monoclinic KZrSbO5 [#15] by optPBE-vdW -> theoretical minimum direct energy gap 1.750 eV
rhombohedral Zn3CdC4N8 [#166] by PET-OMAD-S (machine-learned potential) -> bulk elastic modulus 109 GPa
MgCdSe2 [R3m], -1.2% uniaxial strain along [0001] by HSE06 -> average volume per atom 27 Å3/atom
tetragonal ScZnGa5 [#123], in the unit cell of YZnGa5 by PBEsol -> theoretical bandgap 0.0 eV
tetragonal In4PAs2Sb [#82] by r2SCAN -> ΔHf -0.3 eV per atom
BaZnCuSi [R3m] by PBEsol -> ΔHf -0.2 eV per atom
Ba2AuN [R3m] by PBEsol -> VRH shear modulus G 16.69 GPa, Young's modulus (Voigt–Reuss–Hill average) 44.18 GPa, c11 55.11 GPa, c12 33.92 GPa, c13 29.69 GPa
cubic RuPdSi [#216] by r2SCAN -> electronic density of states near the Fermi level (within about 0.2 eV) 0.646 states/eV per atom, Fermi-surface average of vF 5.482 10⁵ m/s, Drude plasma energy ħω_p averaged over directions 6.472 eV, direction-averaged ρλ 7.496 10⁻¹⁶ Ω m²
15R-ZnS [R3m], +1.2% uniaxial strain along [11-20] by HSE06 -> theoretical minimum direct energy gap 3.391 eV; vs measured: unstrained ZnS (β, F-43m): band gap = 3.6 eV (0 K)
LaIn2BiTe4 [P2/m], +3.6% biaxial strain in the (001) plane, other dimensions held by HSE06 (remark: doubtful: the gap is so narrow that the bands may be crossed or inverted) -> theoretical minimum direct energy gap 0.973 eV
ZrW2N3 [R32] by PBEsol -> theoretical bandgap 0.0 eV
cubic SrPt4Ag [#216], in the unit cell of CaPt4Ag by r2SCAN -> electronic density of states near the Fermi level (within about 0.2 eV) 0.520 states/eV per atom, Drude plasma energy ħω_p averaged over directions 4.417 eV, direction-averaged ρλ 14.74 10⁻¹⁶ Ω m²
monoclinic TaVSi4 [#8] by PBEsol+DMFT -> maximum long-time d-shell magnetic moment in the paramagnetic phase 0.195 μ_B, highest instantaneous on-site magnetic moment of the d electrons 1.833 μ_B, quasiparticle mass enhancement factor m*/mb 1.091
trigonal ZrPt2S2Te4 [#156] by HSE06 (remark: doubtful: it includes the strain energy of another functional's geometry) -> ΔHf -0.6 eV per atom
Ta3ZrW2 [P4/mmm], +3% uniaxial strain along [001] by PET-OMAD-S (machine-learned potential) -> wavenumber of the lowest-lying optical phonon at the Brillouin zone centre (negative if imaginary) 62.89 cm⁻¹
monoclinic Ge6STe5 [#12] by PBEsol -> average volume per atom 25 Å3/atom